Fe6GaSn (P-6m2, No. 187)
functional: r2SCAN
total magnetic moment per atom: 1.84 μB per atom

IrAg (R-3m)
functional: LDA
total magnetic moment per atom: 0.00 μB per atom